First-principles data

Q: What does PBE+D3(BJ) give for Se2S (C2)?
A: The effective mass of electrons is 0.21 m_0.

Q: What does rev-vdW-DF2 give for WMoTe4 (Pmma, orthorhombic) (remark: doubtful)?
A: The effective mass of electrons is 0.47 m_0.

Task: estimate the DFT (PBE) result for BaSrHf2O6 (Fm-3m, cubic).
Answer: effective mass of electrons 0.49 m_0

Q: What does DFT (PBEsol) give for Cs3P2Br4Cl5 (P1, triclinic) (remark: doubtful)?
A: The effective mass of electrons is 0.48 m_0.

Task: estimate the DFT (PBEsol) result for Sc2In3AlN6 (P2/m, monoclinic).
Answer: effective mass of electrons 0.15 m_0

Task: estimate the DFT-LDA result for a sheet of Sb2Se3 (Pnma) (3 layers) (remark: doubtful).
Answer: effective mass of electrons 0.25 m_0

Task: estimate the DFT (PBE) result for Mg2SnGeO6 (R3, rhombohedral).
Answer: effective mass of electrons 0.30 m_0

Task: estimate the PBE+D3(BJ) result for Sb2STe2 (R3m, rhombohedral) (remark: doubtful).
Answer: effective mass of electrons 0.14 m_0

Q: What does LAK give for Ti2GeO6 (C2, monoclinic) (remark: doubtful)?
A: The effective mass of electrons is 2.00 m_0.

Q: What does DFT (PBEsol) give for Al4AsP2Sb (Pmm2, orthorhombic)?
A: The effective mass of electrons is 0.26 m_0.

Task: estimate the DFT (PBEsol) result for LuGaO3 (R3c).
Answer: effective mass of electrons 0.37 m_0

Q: What does DFT (PBE) give for YAlO3 (yttrium orthoaluminate) (Imma, orthorhombic)?
A: The effective mass of electrons is 0.81 m_0.